Calculated properties

According to LAK on r2SCAN geometries, a Ga atom (bonded to 4 O; 3.21 Å from the defect) at an O vacancy (charge 0; the missing O was bonded to 2 In and 1 Ga; nearest metals Ga at 1.7 Å, In at 2.0 Å, In at 2.5 Å, Zn at 2.9 Å and In at 3.0 Å) in a-InGaZnO4 (cooling rate 270 K/ps) (remark: such values missed their lab check; a learned potential made the glass) has a NQCC C_Q for Ga-71 of 18.4 MHz.

According to ωB97M-V//r2SCAN+rVV10, the reaction AlCl* + F* + SiCl4(g) → AlCl2* + SiFCl3(g) at a top Al atom (originally bonded to 3 O and 3 F) on fluorinated α-Al2O3(0001) with 15.3 F/nm² (1.37 nm² slab cell) (remark: not checked against measurements; a state may be metastable) has an energy of reaction for ligand uptake of 0.73 eV.

At the LAK + Boltzmann transport with a constant relaxation time level, TaIr (Pmma) (r2SCAN structure, axes b < c < a) (remark: the same calculation in r2SCAN missed its lab check on Hall coefficients for a constant mean free path; a component's sign depends on the scattering that is assumed) shows an ordinary Hall coefficient for B ∥ a and ωcτ ≪ 1 at 295 K (RH < 0 for electrons) of 0.703 ×10⁻¹⁰ m³/C, an ordinary Hall effect (OHE) coefficient in a weak b-axis magnetic field at 295 K (negative for electrons) of 1.07 ×10⁻¹⁰ m³/C, a 295 K low-field ordinary Hall coefficient (B along c, electrons negative, holes positive) of 0.726 ×10⁻¹⁰ m³/C and an ordinary Hall coefficient R0 in the weak-field limit at 295 K, averaged over directions (negative for electron-like carriers) of 0.833 ×10⁻¹⁰ m³/C.

At the PBEsol on HSE06 geometries level, a Pt_i center in quartz (silicon dioxide) (P3_221, trigonal) (charge +1, spin 1/2, about C2 symmetry, nucleus: Si with 4 O at 1.60 to 1.64 Å, 3.28 Å from the atom with the most spin, mean of 2 alike) (remark: the isotropic part lacks core polarization) shows a ²⁹Si isotropic hf coupling (Axx + Ayy + Azz)/3 of 2.35 MHz and a b(²⁹Si) (A∥ = a + 2b) of -0.34 MHz.

According to B3LYP-D4/C-PCM, the first intermediate in the aqueous oxidation of the Si-H bond of Si(OH)F2-H by peracetic acid (3 further explicit waters, etchant at 1 mol/L, multistep oxidation; at this point: adduct) has a Si–H(leaving group) distance of 1.474 angstrom.

According to HSE06-D3//r2SCAN+rVV10, SiH(NMe2)3 adsorbed on bare Ge(100), with buckled dimers (p(2×2)) (not dissociated, surface concentration 0.78E14 cm-2) (remark: the same calculation in r2SCAN+rVV10 missed its lab check) has an E_ads (negative for stable adsorption) of -1.64 eV.

At the r2SCAN on r2SCAN+rVV10 geometries level, N-doped 2H-MoSe2 (P63/mmc) with 1.56% of Se sites substituted (5.0×10²⁰ cm⁻³) (layered bulk, neutral dopants in a periodic supercell, undoped r2SCAN+rVV10 lattice parameters, without SOC) (remark: not checked against measurements; its carriers are neither clearly free nor bound) shows a net magnetisation per impurity atom of 0.82 μB, a N magnetic moment of 0.14 μB and a contribution of N's neighbours to the magnetic moment of 0.04 μB.

According to ωB97M-V//ωB97X-D3(BJ), gaseous NiCp2 (name: bis(cyclopentadienyl)nickel) (remark: not checked against measurements) has an electron affinity (vertical) of 0.11 eV, an AEA with rearrangement upon electron attachment of 0.64 eV and a VDE of the anion after isomerisation of 1.64 eV.

According to r2SCAN, Ca2N (R-3m) (r2SCAN structure) (remark: without dispersion, so weakly bound layers or chains may lie too far apart) has a ρ₀λ product along a (constant mean free path approximation) of 22.4 ×10⁻¹⁶ Ω m², a (ρ₀λ)_c, constant mean free path of 334 ×10⁻¹⁶ Ω m² and a product of bulk resistivity and electron mean free path ρ0λ (constant λ, conductivity averaged over directions) of 32.5 ×10⁻¹⁶ Ω m².

According to ωB97M(2)//PBE0-D3(BJ), the gas-phase reaction [Sc(SH)3]2 → 2 Sc(SH)3 (remark: not checked against measurements) has an enthalpy change of dissociation at 298 K of 238.5 kJ/mol.

According to r2SCAN-D4//ωB97X-D3(BJ), dissociative electron capture by gaseous TaF5(PH3) to give TaF4(PH3) + F⁻ (remark: not checked against measurements) has a 0 K thermochemical limit for the reaction of 2.98 eV.

According to optB86b-vdW, a MoS2(bottom)/WS2(middle)/MoS2(top) trilayer in AbA CaC AbA registry (stacking notation starts at the bottom, capitals mark anions, common in-plane lattice imposed on the layers) (remark: not checked against measurements) has an interlayer spacing between layers 1 and 2 from the bottom (nearest atomic planes) of 3.054 angstrom and an interlayer spacing between layers 2 and 3 from the bottom (nearest atomic planes) of 3.054 angstrom.